| Crystal | System | Functional | Remark | Surface stress σs parallel to the 2.85 Å side of the cell (+ tensile, − compressive) [N/m] | Surface stress perpendicular to the 2.85 Å cell edge (tensile positive) [N/m] | Absolute in-plane shear surface stress parallel to the 2.85 Å cell edge [N/m] |
|---|---|---|---|---|---|---|
| a free-standing (110) film of 9 cation layers cut from rock salt (Fm-3m) AlN | bare | r²SCAN+rVV10 | not checked against measurements | -8.57 | 11.01 | 0.01 |